Q: What does rev-vdW-DF2 give for a layer of atomic O on the Al-terminated RuAl(100) surface (5.6 O atoms/nm²) (remark: this method missed its lab check on pure metals)?
A: The mean adsorption energy per adsorbed O atom with respect to gaseous H2O minus H2, negative = exothermic is -1.17 eV.

Task: estimate the rev-vdW-DF2 with HSE06 band edges result for the Si_i defect in tellurobismuthite (dibismuth tritelluride) (using elemental reference phases for the atomic chemical potentials) (remark: a lower state may be missing; not checked against measurements).
Answer: midgap formation energy 1.39 eV and equilibrium charge state for a mid-gap Fermi level 2 e

Task: estimate the HSE06 result for the Ru_In defect in ordered In0.5Al0.5P (space group P-4m2).
Answer: zero-phonon line (ZPL) for hole capture at q = -1 1.43 eV, Franck–Condon relaxation energy on hole trapping by the -1 charge state 0.19 eV, average phonon energy for hole capture in charge state -1 37 meV, lower bound on the Huang–Rhys factor S for hole capture in charge state -1 5.0, crossing-point barrier for nonradiative multiphonon hole capture by the center in charge state -1 2.07 eV and emission maximum assuming radiative hole capture by a center of charge -1 1.24 eV

Q: What does HSE06 on r2SCAN geometries give for an O atom (bonded to 2 In and 1 Ga; 2.87 Å from the defect) at interstitial H (charge -1; as H on metal; nearest metals In at 1.8 Å, In at 1.9 Å, Ga at 2.8 Å, In at 3.1 Å and In at 3.4 Å) in amorphous In-Ga oxide (In:Ga = 3:1) (remark: such values missed their lab check; a learned potential made the glass; usually not the lowest form at this charge)?
A: The ¹⁷O QCC (C_Q) is 6.15 MHz.

Q: What does RPBE give for F diffusion along the coincidence interface of Ru(0001) with Si-terminated 3C-SiC(111) (4:3 lattice match, 30° rotation, strains of 1.4% and 1.4% in SiC) (remark: the same calculation in r2SCAN missed its lab check; an idealized interface; not relaxed in its magnetic state)?
A: The segregation energy from the Ru lattice interior, most stable bulk site as reference (negative = stable segregation) is -2.90 eV.

Q: What does rev-vdW-DF2//r2SCAN+rVV10 give for the etch step *Al + *OH + HCl(g) + H2O(g) → *Al-Cl + H2O(g) + H2O(g) (HCl turning OH into H2O, with H2O as the proton's relay) on AlN(10-10), with one OH on each top Al and one H on each top N (0.93 nm² cell) (remark: not checked against measurements; a higher saddle may lie on the way; the saddle covers only a later part of the step; the surface is metastable, as it has a lower form)?
A: The E_TS − E_intermediate is 0.66 eV, the transition-state energy relative to the separated reactants is -0.60 eV and the overall E_a (max. rise from any state to a later one, incl. desorption) is 1.09 eV.

Q: What does r2SCAN on r2SCAN+rVV10 geometries give for the reaction Ta-N + CH3OH → Ta-OCH3 + H-N of one molecule with one Ta-N bond in amorphous Ta3N5 (at one 1.98 Å bond picked for a low transition state, with the attacked Ta bonded to 5 N, and the leaving N to 3 Ta at angles of 95° and 159° to the bond) (remark: barely checked against measurements; a learned potential made the glass; other bonds change too; probably about 0.2 eV too low, to judge by coupled cluster on molecules; the search is unsure in glasses with a metal; includes the molecule's move from another atom, where it may react more easily; the attacked bond doesn't fully break)?
A: The activation energy E_a from the lowest-energy pre-reaction state at the bond is 0.52 eV.

Task: estimate the RPBE on r2SCAN geometries result for vacancy-assisted Pt migration in Nb4N3 (space group I4/mmm) (on the Nb sublattice, in a pair with one Nb vacancy) (remark: the same calculation in r2SCAN missed its lab check).
Answer: activation energy for diffusion with a frozen-in vacancy concentration 2.91 eV

Q: What does HSE06 give for a Ga dangling bond (backed by three N) with added SH near the interface of SiO2 on the polar faces of GaN (0.7 Å into the GaN from interface 1, the Ga face, (0001), of GaN against SiO2) (remark: one site in one model; the passivant also bonds to other atoms; its depth differs with its charge)?
A: The total spin magnetisation in charge state 0 is 0.00 Bohr magnetons.

Q: What does r2SCAN with semicore states give for an O atom (bonded to 3 In and 1 Ga at 2.10 to 2.29 Å) in non-crystalline In-Ga oxide of metal composition In:Ga = 2:1 (sample 5, generated by quenching, no defect introduced) (remark: such values missed their lab check; a learned potential made the glass; the sign means little, as η is near 1)?
A: The ¹⁷O QCC (C_Q) is -1.92 MHz.

Q: What does HSE06 ΔSCF on r2SCAN geometries give for Li on Zr's site in monoclinic ZrO2 (space group P21/c) (charge -1, atom: O with 1 O at 1.49 Å, 1 Li at 2.08 Å and 1 Zr at 2.17 Å, 2.1 Å from the defect) (remark: such values missed their lab check)?
A: The O 1s BE shift referenced to the same crystallographic site in the pristine host is 1.74 eV and the ΔE_B(O 1s) relative to the perfect-crystal O site average is 1.49 eV.

Task: estimate the r2SCAN result for a Zn atom (bonded to 4 O; 2.12 Å from the defect) at an O vacancy holding one H (charge +1; as H on metal; the missing O was bonded to 2 In, 1 Ga and 1 Zn; nearest metals Ga at 1.6 Å, Zn at 2.1 Å, In at 2.4 Å, In at 2.5 Å and Ga at 3.2 Å) in amorphous In-Ga-Zn-O (In:Ga:Zn = 4:1:1) (remark: such values missed their lab check; a learned potential made the glass).
Answer: ⁶⁷Zn quadrupolar coupling constant C_Q -29.5 MHz and quadrupole asymmetry parameter η 0.89

Task: estimate the PBEsol (partly with r2SCAN force constants) + T-matrix and Boltzmann transport result for the P_O defect in IGZO (space group R3m) (ordered cell, site: O (nearest neighbors 3 Ga, 1 Zn), charge state: +1, P off-site after relaxation, defect conc.: 1e20 cm^-3, carrier scattering excluded) (remark: the same calculation in r2SCAN missed its lab check on dopants that give free carriers; the defect's scattering is probably a little low; the real, disordered material conducts heat much less well).
Answer: average phonon-defect relaxation rate 1/τ at 0.5 THz, force-constant change only 0.065 ns⁻¹ and average phonon-defect relaxation rate 1/τ at 1 THz, force-constant change only 1.2 ns⁻¹

Q: What does optB86b-vdW on r2SCAN geometries give for the Ga_Re defect in rhenium (space group P63/mmc) (remark: not checked against measurements)?
A: The Ga defect formation energy (reference: elemental bulk Ga) is 0.45 eV.

Q: What does HSE06 give for the Si dangling bond with one Ge, one O and one Si neighbour near the interface of HfO2/SiO2 on (001)-oriented Si0.5Ge0.5 strained to Si (0.7 Å into the Si0.5Ge0.5 from interface 1, the upper (001) face of Si0.5Ge0.5 against SiO2, total charge +1, reaction: Si-H + H in a bond of the channel → bare Si + H2) (remark: one path at one site in one model; this method missed its lab check)?
A: The forward activation energy is 0.82 eV, the reverse barrier is 0.73 eV and the ΔE_rxn is 0.09 eV.

Task: estimate the r2SCAN+rVV10 result for a Mg atom (in C5H5MgO3; bonded to C, and to 3 O of the surface) of the adsorbed product of the step O-Mg(C5H5)* + O3 → O-Mg(C5H5O3)* (earlier: MgCp2 binds at O-H and loses Cp as CpH) on hydroxylated (111) surface of MgO with a bridging OH coverage of 13.1 nm⁻² (adsorbate coverage of 1.09 per nm²) (remark: the product may have lower forms).
Answer: r(Mg-C) 2.19 Å, closest Mg–O contact distance to the surface 1.87 Å, max. Mg-O bond length (adsorbate-substrate) 2.06 Å and perpendicular height above the outermost heavy atom of the adsorbate-free substrate 1.2 Å

Task: estimate the RPBE ΔSCF on r2SCAN+rVV10 geometries result for an O atom (in C4CoO4; bonded to C; O-C 1.14 Å; one of 2 alike) of reacted Co2(CO)8 (split into 2 × C4CoO4 (on Cu)) on clean Cu(111) surface (adsorbate coverage of 1.14 per nm²) (remark: not checked against measurements; other products may be lower; a charge-transfer final state, so the main line may lie higher).
Answer: ΔE_B(O 1s) + Φ(adsorbate-free surface), relative to the average over 6 O bonded to C in gaseous Co2(CO)8 -2.14 eV

Task: estimate the ωB97X-D3(BJ) result for the reactant complex of the gas-phase ligand exchange Ru(dmpd)2 + AlCl3 → Ru(dmpd)Cl + Al(dmpd)Cl2 (singlet; dmpd: 2,4-dimethylpentadienyl).
Answer: entropy difference ΔS vs. free reactants (298 K, 1 bar) -182.1 J/(mol K), internuclear distance R(Ru–Al) of the additional bond between the two reactant fragments 2.66 Å, Ru-Al Mayer bond order (extra bond between the reactants) 0.33, internuclear distance R(C–Al) of the additional bond between the two reactant fragments 2.70 Å, C-Al Mayer bond order (extra bond between the reactants) 0.16 and q_Hirshfeld (first reactant fragment) 0.51 e

Task: estimate the r2SCAN result for Sb-doped Σ7 (21-30)[0001] symmetric tilt grain boundary of hcp Ru (solute swapped for a Ru atom 0.6 Å from the plane of the boundary, one per 0.61 nm² of boundary area) (remark: this method missed its lab check).
Answer: energy change on moving the solute from a substitutional site in bulk Ru to the segregation site -0.77 eV

Task: estimate the PW6B95-D3(BJ) on a saddle from the learned potential OrbMol-v2 result for the vapor-phase oxidative addition (OA) step RuCl4 + HCl → RuHCl5 (remark: not checked against measurements; DFT didn't confirm this saddle; a ground state's spin is unsure).
Answer: E(TS) − E(separated reactants), triplet path 191.4 kJ mol⁻¹

Task: estimate the PBEsol ΔSCF on HSE06 geometries result for an O atom (bonded to 2 Si at 1.61 to 1.64 Å with an angle of 141°; 4.1 Å from the defect's centre; 0.8 Å into the amorphous SiO2 from the Si0.75Ge0.25/SiO2 interface at the channel's lower face) at a Si dangling bond (backed by two Ge and one Si) with added Cl (charge 0; 0.1 Å into the Si0.75Ge0.25 from the Si0.75Ge0.25/SiO2 interface at the channel's lower face) in a stack of HfO2/SiO2 on Si0.75Ge0.25(001) strained to Si (remark: atoms' shifts narrowly missed their lab check; one small model of the interface; the alloy is an ordered stand-in).
Answer: O 1s core-level shift relative to the same atom in the defect-free structure 0.08 eV, initial-state contribution to the O 1s core-level shift relative to the same atom without the defect 0.10 eV and final-state relaxation contribution to the O 1s BE shift vs. the same atom with no defect -0.02 eV

Q: What does r2SCAN molecular dynamics give for the recoil ejection of Pt from the surface of clean Pt(111) surface (initial kinetic energy 10.52 eV on the highest Pt atom (Pt-Pt bonds to the surface: 9), velocity 25° from the outward normal at a random open azimuth, 0.80 nm² cell, 0 K, one trajectory)?
A: The rise in potential energy 163.2 fs into the simulation is 6.32 eV, the rise in potential energy 206.59 fs into the simulation is 6.96 eV and the rise in potential energy 263.84 fs into the simulation is 7.38 eV.

Task: estimate the r2SCAN result for the W_i defect in monoclinic hafnium dioxide (net charge 0 e) (remark: the ground state's spin is unsure).
Answer: mean QTAIM charge q(O) of 2 atoms 2.1 Å from the centre of the defect -1.27 e, mean QTAIM charge q(O) of 3 atoms 2.2 Å from the centre of the defect -1.32 e, net Bader charge of one oxygen atom located 2.3 Å from the centre of the defect -1.32 e, mean QTAIM charge q(Hf) of 2 atoms 2.6 Å from the centre of the defect 2.38 e, net Bader charge of one hafnium atom located 2.8 Å from the center of the defect, for the lower-valued of 2 kinds of site there 2.45 e and partial charge q from Bader analysis of one Hf atom 2.8 Å away from the defect center, the higher in signed value of 2 types there 2.52 e

Q: What does HSE06 give for the (Mg_Ga + Mg_Ga) complex in zincblende gallium monophosphide (space group F-43m) (charge -1, spin 1/2, about C2v symmetry, nucleus: Ga with 4 P at 2.33 to 2.37 Å, 4.47 Å from the atom with the most spin, mean of 4 alike) (remark: probably depends on the cell's size)?
A: The Voronoi atomic spin population ρ is -0.002 electrons, the atomic s spin population ρ_s (PAW sphere) is -0.001 electrons, the p-projected spin magnetization within the atom's PAW sphere is -0.002 electrons and the atomic d spin population ρ_d (PAW sphere) is 0.003 electrons.

Q: What does HSE06-D3(BJ)//r2SCAN+rVV10 give for the reaction Ba(NH3)* + NH3(g) → Ba(NH3)2* at a top Ba atom (originally bonded to 7 F) on BaF2 surface with (111) orientation (periodic surface cell, 1.48 nm² in area) (remark: not checked against measurements)?
A: The reaction energy of the ligand uptake step is -0.37 eV.

Task: estimate the r2SCAN ΔSCF result for an O atom (neighbours Ga at 1.83 Å (which has 4 O), Ga at 1.89 Å (3 O), Zn at 1.98 Å (4 O); 2.81 Å from the defect) at interstitial H (charge -1; as H on metal; nearest metals Ga at 1.6 Å, Zn at 2.9 Å, Zn at 3.1 Å, Ga at 3.2 Å and Zn at 3.4 Å) in non-crystalline Ga-Zn oxide of metal composition Ga:Zn = 1:2 (remark: not checked against measurements; a learned potential made the glass; usually not the lowest form at this charge; without the cell's charged background, about 0.2 eV higher per unit of positive charge).
Answer: O 1s XPS binding energy shift vs. the mean over O atoms in the defect-free film 0.07 eV

Task: estimate the DD-PBE0 on HSE06 geometries result for the Zn_Si defect in zincblende Si0.5Ge0.5 (an ordered alloy, charge -1, spin 1/2, about Cs symmetry, nucleus: Ge with 4 Si at 2.40 to 2.41 Å, 3.89 Å from the atom with the most spin, mean of 2 alike) (remark: probably depends on the cell's size; the isotropic part lacks core polarization).
Answer: isotropic hyperfine coupling A_iso of the ⁷³Ge nucleus -3.36 MHz and anisotropic ⁷³Ge hyperfine coupling constant b (A∥ = a + 2b) -1.82 MHz

Task: estimate the CCSD(T)//ωB97X-D3(BJ) result for the gas-phase protolysis MoCl2F2 + HF → MoClF3 + HCl (remark: the same calculation in ωB97M-V missed its lab check on transition metals' reaction enthalpies).
Answer: 298 K reaction enthalpy 17.9 kJ mol⁻¹

Q: What does RPBE give for the •GeO_3 dangling-bond defect in the near-interface region of a nitrided GeO2/Ge(001) stack (5.1 Å into the amorphous GeO2 from interface 1, total charge 0, reaction: Ge• + HCl → Ge-Cl + H) (remark: one path at one site in one model; not checked against measurements)?
A: The ΔE(∞), reactants and products each at infinite separation is 1.62 eV.

Task: estimate the r2SCAN ΔSCF on r2SCAN+rVV10 geometries result for a surface Rh atom (bonded to 9 Rh, and to C and Co of the adsorbate; 0.2 Å above the adsorbate-free surface's top heavy atom; one of 2 alike) beside intact adsorbed CoCp2 on bare Rh(111) (coverage 1.01 per nm²) (remark: its lab check passed, but had no case like this; partly dissociated, with a bond stretched by over 18%; includes a rearrangement of the slab).
Answer: Rh 3d5/2 core-level binding energy relative to E_F (calibrated against one experimental peak) 307.00 eV, binding energy offset of the rhodium 3d5/2 photoemission peak from the substrate's own peak -0.22 eV, Rh 3d5/2 XPS shift due to initial-state effects, measured from the substrate's own peak -0.38 eV and final-state term of ΔE_B(Rh 3d5/2) relative to the substrate peak 0.16 eV

Task: estimate the dielectric-dependent r2SCAN hybrid on r2SCAN geometries result for H_i at the Lomer dislocation in carbon (space group Fd-3m) (Burgers vector 1/2⟨110⟩, line along ⟨110⟩, glide plane (001), core structure: 5/7 ring, one defect per 10.1 Å of line) (remark: the same calculation in r2SCAN missed its lab check in Si; the crystal between the cell's cores is strongly sheared).
Answer: binding energy to the dislocation in charge state 0 (positive = attractive) 4.08 eV

Task: estimate the DD-r2SCAN result for the Sr_Hf defect in ordered Hf0.5Zr0.5O2 (space group Pc) (μ_tot(q = +1) = 1 μB, μ_tot(q = 0) = 0 μB) (remark: the same atoms are lower as another defect; such values missed their lab check).
Answer: ħΩ (charge +1, +1/0 configuration coordinate) 33 meV, reorganization energy in charge state 0, from the optimized geometry of charge state +1 1.47 eV, Huang–Rhys factor in charge state 0, starting from the geometry of charge state +1 38, ħΩ (charge 0, +1/0 configuration coordinate) 34 meV and emission FWHM at 0 K for electron capture in charge state +1 0.60 eV